Computed values

r2SCAN meta-GGA predicts that B diffusion along the (11-21)[1-100] symmetric tilt grain boundary in hcp Ru (remark: this method missed its lab check) has a migration barrier of the interstitial B (along [1-100]) of 1.13 eV and a migration barrier of the interstitial B (along [11-2-6]) of 1.32 eV.
RPBE predicts that B diffusion along the Σ9 (114)[1-10] symmetric tilt grain boundary in bcc W (remark: the same calculation in r2SCAN missed its lab check) has a migration barrier of the interstitial B (along [1-10]) of 2.04 eV and a migration barrier of the interstitial B (along [22-1]) of 4.10 eV.